First-principles data

| Formula | Space group | System | Theory | Result |
|---|---|---|---|---|
| HfN (10-10) | P6$_{3}$/mmc | 13.6-Å-thick slab | PBE | average nearest-neighbor distance 2.240 Å; slab thickness between the outermost nuclei 12.32 Å; minimum nearest-neighbour distance 2.185 Å |
| PdTe2 | P-3m1 | (11-20) surface, 4.0 Å film | PBEsol | average nearest-neighbor distance 2.560 Å; slab thickness between the outermost nuclei 1.814 Å; minimum nearest-neighbour distance 2.560 Å |
| 3R-Nb$_{2}$CS$_{2}$ | - | 2D form, 2 monolayers | PBE+D3(BJ) | average nearest-neighbor distance 2.328 Å; vertical distance between the top and bottom atoms 14.04 Å; mean layer spacing 8.390 Å |
| Ir$_{2}$Al$_{9}$ (001) | P2$_{1}$/c | 4.4-Å-thick slab | PBE | average nearest-neighbor distance 2.458 Å; slab thickness between the outermost nuclei 4.089 Å; minimum nearest-neighbour distance 2.400 Å |
| alpha-SnO | P4/nmm | sheet, 2 layers | r2SCAN+D3(BJ) | average nearest-neighbor distance 2.222 Å; vertical distance between the top and bottom atoms 7.200 Å; mean layer spacing 4.862 Å |
| NbWMoSi6 | Fmm2 | (100) surface, 6.8 Å film | PBEsol | average nearest-neighbor distance 2.558 Å; slab thickness between the outermost nuclei 4.662 Å; minimum nearest-neighbour distance 2.503 Å |
| ZrN | P63/mmc | (10-10) surface, 8.2 Å film | PBEsol | average nearest-neighbor distance 2.229 Å; slab thickness between the outermost nuclei 6.692 Å; minimum nearest-neighbour distance 2.168 Å |
| InGaS$_{2}$ | P-3m1 | 2D form, 2 monolayers | PBE+D3(BJ) | average nearest-neighbor distance 2.446 Å; vertical distance between the top and bottom atoms 12.90 Å; mean layer spacing 7.952 Å |
| ZrCd$_{2}$ (110) | I4/mmm | 4.4-Å-thick slab | PBEsol | average nearest-neighbor distance 2.956 Å; slab thickness between the outermost nuclei 2.312 Å; minimum nearest-neighbour distance 2.924 Å |
| TaRhTe$_{3}$S | - | 2D form | PBE | average nearest-neighbor distance 2.584 Å; vertical distance between the top and bottom atoms 4.061 Å; unit-cell edge length a 3.684 Å; b-axis length 12.50 Å; average distance d$_{avg}$ from Te to the 3 nearest atoms 2.760 Å; average distance d$_{avg}$ from S to the 3 nearest atoms 2.431 Å |
| NaNbSe$_{2}$ (11-20) | P6$_{3}$/mmc | 7.0-Å-thick slab | PBEsol | average nearest-neighbor distance 2.611 Å; slab thickness between the outermost nuclei 6.083 Å; minimum nearest-neighbour distance 2.513 Å |
| cubic NiP2 | Pa-3 | (001) surface, 5.4 Å film | PBEsol | average nearest-neighbor distance 2.134 Å; slab thickness between the outermost nuclei 3.373 Å; minimum nearest-neighbour distance 2.126 Å |
| SnSiO$_{4}$ (100) | Pmn2$_{1}$ | 4.5-Å-thick slab | PBE | average nearest-neighbor distance 1.743 Å; slab thickness between the outermost nuclei 4.718 Å; minimum nearest-neighbour distance 1.548 Å |
| AgCuAl (010) | Imm2 | 4.8-Å-thick slab | PBEsol | average nearest-neighbor distance 2.557 Å; slab thickness between the outermost nuclei 3.299 Å; minimum nearest-neighbour distance 2.471 Å |
| B20 NiSi (001) | - | 8.9-Å-thick slab | PBEsol | average nearest-neighbor distance 2.309 Å; slab thickness between the outermost nuclei 7.636 Å; minimum nearest-neighbour distance 2.255 Å |
| CuAu-type NaBi (110) | - | 4.8-Å-thick slab | PBEsol | average nearest-neighbor distance 3.198 Å; slab thickness between the outermost nuclei 2.657 Å; minimum nearest-neighbour distance 3.067 Å |
| RbAsF$_{6}$ (11-20) | R-3 | 11.4-Å-thick slab | r2SCAN | average nearest-neighbor distance 1.892 Å; slab thickness between the outermost nuclei 10.23 Å; minimum nearest-neighbour distance 1.734 Å |
| Al$_{3}$Co | - | (111)-cut slab, thickness ≈ 11 Å, Sb substituted for the outermost Al | LDA | average nearest-neighbor distance 2.530 Å; vertical distance between the top and bottom atoms 9.718 Å; d$_{NN}$ between a substituted site and the rest of the film 2.788 Å |
| HfTiN$_{2}$ (100) | P4/nmm | 9.4-Å-thick slab | PBE | average nearest-neighbor distance 2.099 Å; slab thickness between the outermost nuclei 7.812 Å; minimum nearest-neighbour distance 2.005 Å |
| ZnTa$_{2}$O$_{6}$ (001) | C2 | 5.8-Å-thick slab | PBEsol | average nearest-neighbor distance 1.851 Å; slab thickness between the outermost nuclei 5.769 Å; minimum nearest-neighbour distance 1.781 Å |
| Ga$_{5}$P$_{4}$As (010) | Cm | 7.9-Å-thick slab | PBE | average nearest-neighbor distance 2.370 Å; slab thickness between the outermost nuclei 6.572 Å; minimum nearest-neighbour distance 2.346 Å |
| AgAlTe2 | I-42d | (110) surface, 6.6 Å film | LDA | average nearest-neighbor distance 2.593 Å; slab thickness between the outermost nuclei 5.212 Å; minimum nearest-neighbour distance 2.522 Å |
| CuAsS | - | (001) film, about 11 Å thick, with Bi for the outermost As | PBEsol | average nearest-neighbor distance 2.244 Å; vertical distance between the top and bottom atoms 10.46 Å; d$_{NN}$ between a substituted site and the rest of the film 2.542 Å |
| Ga$_{2}$Te$_{3}$ (010) | Cc | 6.4-Å-thick slab | PBE | average nearest-neighbor distance 2.602 Å; slab thickness between the outermost nuclei 4.504 Å; minimum nearest-neighbour distance 2.569 Å |